First-principles data

When a (110)-oriented surface of Cu3Ni2 (I4/mmm, No. 139) (slab thickness = 3.5 Å) is calculated with PBE, the net spin moment is 0.21 μB per atom.
When the (110) surface of VNiSi (F-43m) (9.6 Å film) is calculated with PBEsol, the net spin moment is 0.00 μB per atom.